First-principles data

Task: estimate the LAK on r2SCAN geometries result for an O atom (bonded to 3 Ga; 3.33 Å from the defect) at interstitial H (charge -1; as a hydroxyl; nearest metals Ga at 2.6 Å, Ga at 2.6 Å, Ga at 2.8 Å, Ga at 2.8 Å and Ga at 2.9 Å) in amorphous Ga2O3 (remark: such values missed their lab check; a learned potential made the glass; metals trap two of the electrons, and in HSE06 such forms are almost never as stable as charge +1).
Answer: C_Q (e²qQ/h) of ¹⁷O 4.88 MHz

Q: What does HSE06 on r2SCAN geometries give for an O atom (bonded to 1 In and 2 Ga; 3.12 Å from the defect) at an O vacancy (charge 0; the missing O was bonded to 1 In and 2 Ga; nearest metals Ga at 1.7 Å, In at 1.9 Å, Ga at 2.4 Å, In at 3.3 Å and Ga at 3.4 Å) in a-InGaZnO4 model prepared by cooling at 3 K/ps (remark: such values missed their lab check; a learned potential made the glass)?
A: The C_Q (e²qQ/h) of ¹⁷O is 5.78 MHz.

Q: What does LAK on r2SCAN geometries give for an O atom (bonded to 3 In and 1 Zn at 2.04 to 2.34 Å) in amorphous indium gallium zinc oxide with an atomic ratio of In:Ga:Zn = 3:1:2 (pristine, quenched model 5) (remark: such values missed their lab check; a learned potential made the glass)?
A: The C_Q (e²qQ/h) of ¹⁷O is -2.83 MHz.

Q: What does r²SCAN give for an O atom (bonded to 2 In, 1 Ga and 1 Zn; 3.05 Å from the defect) at interstitial H (charge -1; as H on metal; nearest metals In at 1.7 Å, Zn at 1.9 Å, Ga at 2.3 Å, Ga at 2.9 Å and In at 3.3 Å) in amorphous indium gallium zinc oxide with an atomic ratio of In:Ga:Zn = 1:3:2 (remark: such values missed their lab check; a learned potential made the glass; usually not the lowest form at this charge)?
A: The C_Q (e²qQ/h) of ¹⁷O is 4.26 MHz and the η (EFG) is 0.32.

Q: What does LAK on r2SCAN geometries give for an O atom (bonded to 4 In; 3.70 Å from the defect) at an O vacancy (charge 0; the missing O was bonded to 3 In and 1 Zn; nearest metals Zn at 1.9 Å, In at 2.1 Å, In at 2.2 Å, In at 2.7 Å and Zn at 3.3 Å) in non-crystalline In-Zn oxide of metal composition In:Zn = 1:1 (remark: such values missed their lab check; a learned potential made the glass; the structure isn't a minimum in HSE06; it may ionize in a larger cell)?
A: The C_Q (e²qQ/h) of ¹⁷O is 5.72 MHz.

Task: estimate the LAK on r2SCAN geometries result for an O atom (bonded to 3 In and 1 Zn; 2.46 Å from the defect) at interstitial H (charge +1; as a hydroxyl; nearest metals Ga at 2.4 Å, In at 2.6 Å, In at 2.6 Å, In at 2.9 Å and Ga at 3.2 Å) in amorphous indium gallium zinc oxide with an atomic ratio of In:Ga:Zn = 4:1:1 (remark: such values missed their lab check; a learned potential made the glass).
Answer: C_Q (e²qQ/h) of ¹⁷O 1.78 MHz

Task: estimate the r²SCAN result for an O atom (bonded to 1 In, 1 Ga and 1 Zn; 3.27 Å from the defect) at interstitial H (charge +1; as a hydroxyl; nearest metals Zn at 2.3 Å, Zn at 2.4 Å, Zn at 2.4 Å, In at 2.5 Å and Zn at 2.6 Å) in amorphous indium gallium zinc oxide with an atomic ratio of In:Ga:Zn = 1:1:4 (remark: such values missed their lab check; a learned potential made the glass; includes a lasting rearrangement of the glass).
Answer: C_Q (e²qQ/h) of ¹⁷O 5.49 MHz and η (EFG) 0.48

Task: estimate the LAK on r2SCAN geometries result for an O atom (bonded to 2 In and 1 Zn; to 2 In, 1 Ga and 1 Zn without the defect; 3.72 Å from the defect) at interstitial H (charge -1; as a hydroxyl; nearest metals In at 2.6 Å, In at 2.6 Å, Zn at 2.7 Å, Zn at 2.8 Å and Zn at 3.0 Å) in amorphous indium gallium zinc oxide with an atomic ratio of In:Ga:Zn = 2:1:2 (remark: such values missed their lab check; a learned potential made the glass; it may ionize in a larger cell; metals trap two of the electrons, and in HSE06 such forms are almost never as stable as charge +1; includes a lasting rearrangement of the glass).
Answer: C_Q (e²qQ/h) of ¹⁷O 4.48 MHz